Simulation summary

NbFeNiGa (I-4m2) / PET-OMat-S (machine-learned potential) / frequency of the lowest Γ-point optical mode (negative values denote imaginary frequencies): 138.9 cm-1
Hf2ZrNb2S10 (P3m1), neutral point defect Li(i), supercell size: 45 atoms / HSE06+D3(BJ) / electronic DOS in a window of about ±0.4 eV centered on the Fermi energy: 0.317 states/eV per atom
Sn4PtS9Se (Cm), two-dimensional structure, 1-layer-thick film / HSE06+D3(BJ) / calculated E_gap: 2.46 eV
HfZrCSi (P4/mmm), (110) surface plane, 10.0 Å slab / MS-B86bl / calculated E_gap: 0.00 eV
Y5Si3 (P63/mcm), Na substituting for Si, 8.33% Na / r2SCAN+D3(BJ)-ATM / electronic DOS in a window of about ±0.4 eV centered on the Fermi energy: 0.657 states/eV per atom
TiAg3Zn12 (P4/mmm), point defect In(Ag) (site 1 of 2), on 1 of 6 sublattice sites / DFT-PBEsol / energy of substitution: 0.92 eV
SrAgBiSe3 (P2_1/m), point defect Hf(Bi), on 1 of 4 sublattice sites / DFT-r2SCAN / a-axis length: 8.381 Å / b: 4.280 Å / c lattice constant: 9.264 Å / average distance from the impurity site to the 6 nearest atoms: 2.742 Å / relative change in volume per atom: -2.531 %
K2YO6I (Fm-3m) / MACE-MPA-0 (machine-learned potential) / compression modulus: 110 GPa
ZnTiO3 (P-1) / r2SCAN+D3(BJ) / calculated lowest direct band-gap energy E_dir: 3.683 eV; vs expt.: ZnTiO3 (R-3): band gap = 3.06 eV
Mo3NiB3 (Cmcm), point defect Nb(Mo) (15-fold site), on 1 of 18 sublattice sites / DFT-r2SCAN / electronic DOS in a window of about ±0.4 eV centered on the Fermi energy: 0.357 states/eV per atom
InAl2BP4 (Pm), neutral point defect In(B), supercell size: 32 atoms / DFT-r2SCAN / average nearest-neighbor outward relaxation at the defect site: 0.405 Å / largest displacement of a host atom: 0.449 Å
L21 Co2FeSi, point defect Sn(Fe), Sn doping level: 12.5% / TASK / electronic DOS in a window of about ±0.4 eV centered on the Fermi energy: 0.201 states/eV per atom / spin polarization around the Fermi energy: 33.45 % / net magnetic moment of the simulation cell (spin only): 44 μ_B / maximum atom-resolved spin moment: 3.197 μ_B